First-principles data

Task: estimate the r2SCAN + T-matrix and Boltzmann transport result for Sn on In's site in bixbyite In2O3 (Ia-3) (S6-symmetric In site, charge +1, no free-carrier scattering, 1e20 defects/cm³) (remark: this method missed its lab check on dopants that give free carriers; the defect's scattering is probably a little low).
Answer: mean phonon-defect scattering rate τ⁻¹ at a frequency of 0.5 THz 0.0021 ns⁻¹, mean phonon-defect scattering rate τ⁻¹ at a frequency of 1 THz 0.031 ns⁻¹, mean phonon-defect scattering rate τ⁻¹ at a frequency of 1.5 THz 0.16 ns⁻¹, mean phonon-defect scattering rate τ⁻¹ at a frequency of 2 THz 0.51 ns⁻¹, mean phonon-defect scattering rate τ⁻¹ at a frequency of 3 THz 5.3 ns⁻¹ and mean phonon-defect scattering rate τ⁻¹ at a frequency of 4 THz 12 ns⁻¹

Q: What does r2SCAN + T-matrix and Boltzmann transport give for Ni_C in 3C-SiC (neutral charge state, defect density 1×10²⁰ cm⁻³) (remark: this method missed its lab check)?
A: The mean phonon-defect scattering rate τ⁻¹ at a frequency of 2 THz is 6.7 ns⁻¹, the mean phonon-defect scattering rate τ⁻¹ at a frequency of 3 THz is 210 ns⁻¹, the mean phonon-defect scattering rate τ⁻¹ at a frequency of 4 THz is 380 ns⁻¹, the mean phonon-defect scattering rate τ⁻¹ at a frequency of 6 THz is 210 ns⁻¹, the mean phonon-defect scattering rate τ⁻¹ at a frequency of 8 THz is 170 ns⁻¹ and the mean phonon-defect scattering rate τ⁻¹ at a frequency of 12 THz is 150 ns⁻¹.